Computed values

KInSnS4 (P21/m) by DFT (PBE) → volume 27.7 Å³ per atom
antiperovskite Ti3InC (Pm-3m) by r2SCAN meta-GGA → formation energy -0.65 eV per atom